- Ba₂SnGe₃ (space group Fmmm): r²SCAN electronic density of states N(E_F) with SO coupling 0.43 per eV per atom
- Y₄AsPTe₂ (space group P2/m): r²SCAN+rVV10 electronic density of states N(E_F) with SO coupling 0.38 per eV per atom
- Mn2Pd6Au (space group Fmmm): r²SCAN electronic density of states N(E_F) with SO coupling 0.51 per eV per atom
- TiTaSb (space group I4/mmm): r²SCAN electronic density of states N(E_F) with SO coupling 0.56 per eV per atom